Calculated properties

Q: What does DFT-r2SCAN give for PbZr3C2 MAX phase?
A: The formation energy is -0.9 eV per atom.